CoIrSi4 (space group P4/mmm) was studied in GGA-PBE, where its mean density of states in a window of roughly ±0.2 eV centred on E_F equals 0.356 states/eV per atom.

Within r²SCAN, Hf1 N3 Ti1 Zr1 (space group P3m1, trigonal) is found to have a mean density of states in a window of roughly ±0.4 eV centred on E_F of 0.329 states/eV per atom.

As2 Li1 Sn2(11-20) surface (space group R-3m, rhombohedral) (6.0 Å film) was studied in GGA-PBEsol, where its workfunction equals 4.19 eV.

Ce1 Na2 Se4 Y1(010) surface (space group C2/m, monoclinic) (4.2 Å film) was studied in GGA-PBEsol, where its γ_surf equals 0.62 J/m2.